According to transition-state theory on rev-vdW-DF2//r²SCAN+rVV10 (no better than guessing on published processes), the initial uptake of (benzene)(1,3-cyclohexadiene)ruthenium after the inhibitor bis(dimethylamino)dimethylsilane (100 Pa; a layer with a one-molecule gap in each cell wherever it stays) on uncovered TiN(100) compared with amorphous SiO<sub>2</sub> having an OH density of 4.1 nm⁻² (at 10 Pa precursor) (remark: this method missed its lab check on sticking probabilities; first steps on ideal surfaces, not a film's selectivity; one patch of a glass that a learned potential made; the limits are for a further step that takes 1 s or no time; the slab has a lower form; this approach missed its lab check on selectivity; uptake on SiO2 is rough; uptake on TiN(100) is rough) has a lower bound on log10 of the TiN(100):SiO<sub>2</sub> uptake-rate ratio at 250 °C of 17.7 and an upper limit of lg(R_TiN(100)/R_SiO<sub>2</sub>) at T = 250 °C of 19.2.